Ga₃NPSb (Imm2) by r2SCAN+D3(BJ)-ATM -> density of states within about 0.2 eV of the Fermi energy 0.172 states/eV per atom